LDA run on Hf4GaAsN2 (P-6m2, No. 187) finished: mean density of states in a window of roughly ±0.4 eV centred on E_F = 0.298 states/eV per atom
PBEsol run on Co2Ni2PdSi10 (Imm2, No. 44) finished: formation energy = -0.5 eV/atom
AM05 run on Ru2RhAl3 (P4/mmm, No. 123), Mn at the Rh position, sublattice concentration 1/4 (remark: doubtful: it includes the strain energy of another functional's geometry) finished: substitutional energy = 1.9 eV
r2SCAN+SOC run on ZrSnS4 (Cm, No. 8), 2D sheet, 1-layer-thick film (remark: doubtful: it includes the strain energy of another functional's geometry) finished: formation energy = -1.1 eV/atom